crystal & system & method & remark & mean Z*aa(Sn) [e] & average Born effective charge of Sn along the b axis [e] & site-averaged BEC of Sn along c [e] & mean Z*aa(O) [e] & average Born effective charge of O along the b axis [e] & site-averaged BEC of O along c [e] \\
\hline
Sn-doped SrTiO3 perovskite (4 Sn replacing Ti per 8 f.u.) & unstressed Cc phase, one quasi-random configuration, a ≤ b ≤ c in the pseudocubic frame & PBEsol on r2SCAN+rVV10 geometries & not checked against measurements & 4.62 & 4.67 & 4.67 & -2.66 & -2.65 & -2.65 \\